When a B dopant on a Mo site (BMo) in 2H-MoSe2 is calculated with HSE06 (remark: a lower state may be missing; not checked against measurements), the (0/-1) thermodynamic transition level above the valence band edge is 0.53 eV, the (0/-1) thermodynamic transition level below the conduction band edge is 0.88 eV, the (-1/-2) thermodynamic transition level above the valence band edge is 1.10 eV and the (-1/-2) thermodynamic transition level below the conduction band edge is 0.31 eV.